Computed values

crystal, method, remark, result
amorphous Ge45Sb22Se33, r²SCAN with HSE06's shift, a learned potential made the glass, refractive index at 1550 nm 4.424
amorphous Si77Al23 oxide, r²SCAN with HSE06's shift, a learned potential made the glass, calculated Tauc gap 6.76 eV; refractive index at 633 nm 1.508
"amorphous Hf–Al–Si–Ti–O (20 at.% Hf, 10.9 at.% Al, 2.1 at.% Si, 2.1 at.% Ti and 64.9 at.% O)", r²SCAN+rVV10, a learned potential made the glass, density 7.150 g/cm³; Young's modulus 150 GPa; mean coordination of the cations 5.69; mean bond length 2.006 Å; formation energy -3.50 eV/atom
amorphous SnTe (atomic ratio Sn:Te = 13:87), r²SCAN with HSE06's shift, a learned potential made the glass, refractive index at 1550 nm 5.155
"amorphous Si–Al–Zr–O (26.1 at.% Si, 5.8 at.% Al, 2.4 at.% Zr and 65.7 at.% O)", r²SCAN, a learned potential made the glass, static dielectric constant 4.63
"amorphous Al–Zr–Ta–Nb–O (12.7 at.% Al, 8 at.% Zr, 7 at.% Ta, 5.7 at.% Nb and 66.7 at.% O)", r²SCAN, a learned potential made the glass, static dielectric constant 16.5
"amorphous In–Ga–Si–O (26.4 at.% In, 9.8 at.% Ga, 3.1 at.% Si and 60.6 at.% O)", r²SCAN, a learned potential made the glass, static dielectric constant 14.4
"amorphous Al–O–N (43.4 at.% Al, 39.6 at.% O and 17 at.% N)", r²SCAN with HSE06's shift, a learned potential made the glass, calculated Tauc gap 4.42 eV; refractive index at 633 nm 1.800
amorphous Ge33As9Te58, r²SCAN with HSE06's shift, a learned potential made the glass, refractive index at 1550 nm 4.539
"amorphous Al–Zr–Ti–O (23.5 at.% Al, 11.2 at.% Zr, 2.6 at.% Ti and 62.8 at.% O)", r²SCAN+rVV10, a learned potential made the glass, density 4.039 g/cm³; Young's modulus 144 GPa; mean coordination of the cations 5.25; mean bond length 1.943 Å; formation energy -3.35 eV/atom
"amorphous In–Sn–Hf–O (15.8 at.% In, 10.4 at.% Sn, 9.7 at.% Hf and 64 at.% O)", r²SCAN with HSE06's shift, a learned potential made the glass, refractive index at 633 nm 2.085
"amorphous Zn–Sn–Si–O (26.1 at.% Zn, 8.8 at.% Sn, 7.1 at.% Si and 58 at.% O)", r²SCAN, a learned potential made the glass, static dielectric constant 11.9
amorphous Ge42S30Te28, r²SCAN with HSE06's shift, a learned potential made the glass, refractive index at 1550 nm 3.399
"amorphous La–Hf–Sc–O–N (26.2 at.% La, 10 at.% Hf, 7.4 at.% Sc, 28.2 at.% O and 28.2 at.% N)", r²SCAN+rVV10, a learned potential made the glass, density 6.526 g/cm³; Young's modulus 85.6 GPa; mean coordination of the cations 5.49; mean bond length 2.360 Å; formation energy -2.60 eV/atom
amorphous Ti60Zr40 oxide, r²SCAN, a learned potential made the glass, static dielectric constant 28.6
"amorphous Hf–Zr–Al–O–N (20.4 at.% Hf, 11.5 at.% Zr, 5.2 at.% Al, 45.3 at.% O and 17.6 at.% N)", r²SCAN with HSE06's shift, a learned potential made the glass, calculated Tauc gap 3.67 eV; refractive index at 633 nm 2.306